diamond cubic Si (space group Fd-3m), substitutional platinum impurity, charge +1, spin 1/2, about C3v symmetry, nucleus: Si with 4 Si at 2.35 to 2.36 Å, 3.8 Å from the atom with the most spin, mean of 3 alike
functional: PBEsol on HSE06 geometries
remark: the isotropic part lacks core polarization
isotropic HFCC of ²⁹Si: -16.2 MHz
anisotropic HF interaction constant b for ²⁹Si (defined by A∥ = a + 2b): -3.85 MHz

alpha-quartz SiO<sub>2</sub> (space group P3<sub>2</sub>21), pair made of substitutional phosphorus on the silicon site and substitutional boron on the silicon site, charge -1, spin 1/2, about C1 symmetry, nucleus: Si with 4 O at 1.60 to 1.63 Å, 3.13 Å from the atom with the most spin
functional: HSE06
remark: this charge is never the stable one; the isotropic part lacks core polarization
isotropic HFCC of ²⁹Si: -11.3 MHz
anisotropic HF interaction constant b for ²⁹Si (defined by A∥ = a + 2b): -2.21 MHz

4H-SiC (space group P6<sub>3</sub>mc), pair made of a silicon vacancy and substitutional nitrogen on the carbon site, 4H polytype, charge 0, spin 3/2, on the hexagonal site of C and the quasi-cubic site of Si, about Cs symmetry, nucleus: Si with 4 C at 1.85 to 1.89 Å, 1.85 Å from the atom with the most spin, mean of 4 alike
functional: HSE06
remark: a state with opposed spins is lower; not HSE06's ground state; the isotropic part lacks core polarization
isotropic HFCC of ²⁹Si: 10.9 MHz
anisotropic HF interaction constant b for ²⁹Si (defined by A∥ = a + 2b): 0.26 MHz

beta-Si<sub>3</sub>N<sub>4</sub>, interstitial titanium atom, charge +2, spin 1, about S6 symmetry, nucleus: Si with 4 N at 1.72 to 1.75 Å, 4.54 Å from the atom with the most spin, mean of 6 alike
functional: DD-PBE0 on HSE06 geometries
remark: the isotropic part lacks core polarization
isotropic HFCC of ²⁹Si: -0.33 MHz
anisotropic HF interaction constant b for ²⁹Si (defined by A∥ = a + 2b): -0.14 MHz

zinc blende Si<sub>0.5</sub>Ge<sub>0.5</sub>, pair made of a silicon vacancy and substitutional phosphorus on the germanium site, an ordered alloy, charge -2, spin 1/2, about Cs symmetry, nucleus: Si with 4 Ge at 2.40 to 2.41 Å, 6.22 Å from the atom with the most spin, mean of 2 alike
functional: PBEsol on HSE06 geometries
remark: the isotropic part lacks core polarization
isotropic HFCC of ²⁹Si: -8.09 MHz
anisotropic HF interaction constant b for ²⁹Si (defined by A∥ = a + 2b): -0.82 MHz

sinoite (Si<sub>2</sub>N<sub>2</sub>O), silicon–nitrogen divacancy, charge 0, spin 1/2, about C1 symmetry, nucleus: Si with 2 O at 1.64 to 1.66 Å and 2 N at 1.76 to 1.80 Å, part of the defect, 3.3 Å from the atom with the most spin
functional: r2SCAN on HSE06 geometries
remark: the isotropic part lacks core polarization
isotropic HFCC of ²⁹Si: 0.35 MHz
anisotropic HF interaction constant b for ²⁹Si (defined by A∥ = a + 2b): -0.35 MHz